{"formula": "Ti₂TaNbC₄", "sg": "P4mm, no. 99", "xc": "GAM", "remark": "doubtful: it includes the strain energy of another functional's geometry", "formation energy [eV per atom]": -0.17}
{"formula": "As₂S₅", "sg": "C2/c, no. 15", "xc": "PET-MAD-S 1.6+D3(BJ) (machine-learned potential)", "formation energy [eV per atom]": -0.16, "lab value": "As2S5 (amorphous): formation enthalpy = -146 kJ/mol, or -0.216 eV/atom (298.15 K)"}
{"formula": "Ca₃Ni₂Ga₄", "sg": "C2/m, no. 12", "xc": "LDA", "remark": "doubtful: it includes the strain energy of another functional's geometry", "formation energy [eV per atom]": -0.47}
{"formula": "Zr₂Pd₂Cu₂GaAl", "sg": "P4̄m2, no. 115", "xc": "LDA", "remark": "doubtful: it includes the strain energy of another functional's geometry", "formation energy [eV per atom]": -0.59}
{"formula": "V4AuCuC2", "sg": "P-6m2", "xc": "HSE", "remark": "doubtful: it includes the strain energy of another functional's geometry", "formation energy [eV per atom]": -0.37}
{"formula": "Ta₅Nb₂N₇", "sg": "P6̄m2, no. 187", "xc": "LDA", "remark": "doubtful: it includes the strain energy of another functional's geometry", "formation energy [eV per atom]": -1.54}
{"formula": "Ru₆Co₈CuAg", "sg": "P1, no. 1", "xc": "HSE", "remark": "doubtful: it includes the strain energy of another functional's geometry", "formation energy [eV per atom]": 0.18}
{"formula": "MgVCo2", "sg": "P4/mmm", "xc": "GGA-PBEsol", "formation energy [eV per atom]": -0.09}
{"formula": "V₃W₃Mo", "sg": "P1̄, no. 2", "xc": "MACE-MPA-0 (machine-learned potential)", "formation energy [eV per atom]": -0.09}
{"formula": "ordered Mo₀.₅W₀.₅O₃", "sg": "P1̄, no. 2", "xc": "vdW-DF-C09", "remark": "doubtful: it includes the strain energy of another functional's geometry", "formation energy [eV per atom]": -2.18}
{"formula": "LaTiIr₂Ga", "sg": "I4̄m2, no. 119", "xc": "GGA-PBEsol", "formation energy [eV per atom]": -0.76}
{"formula": "BaPd₂Al₅", "sg": "Immm, no. 71", "xc": "r²SCAN", "formation energy [eV per atom]": -0.64}
{"formula": "BaIr2In5", "sg": "Immm", "xc": "BEEF-vdW", "remark": "doubtful: it includes the strain energy of another functional's geometry", "formation energy [eV per atom]": -0.27}
{"formula": "Ca₃LaPt₂Si₂", "sg": "Pm, no. 6", "xc": "PET-OMAD-S (machine-learned potential)", "formation energy [eV per atom]": -0.84}
{"formula": "In₃GaTe₂Se₂", "sg": "Pm, no. 6", "case": "freestanding sheet, 1 layer", "xc": "LDA", "remark": "doubtful: it includes the strain energy of another functional's geometry", "formation energy [eV per atom]": -0.32}
{"formula": "Co₃Pt₂NiSi₃", "sg": "P3m1, no. 156", "xc": "GGA-PBEsol", "formation energy [eV per atom]": -0.49}